First-principles data

| formula | space group | functional | result |
|---|---|---|---|
| Na₂PPt | R3m, rhombohedral | r²SCAN | line resistivity at 8 nm linewidth and 300 K (square cross-section, r2SCAN) 28.4 micro-ohm cm |
| NbPS | Immm | PBEsol | isochoric thermal pressure coefficient γ_V at room temperature calculated with PBEsol 3.21 MPa/K |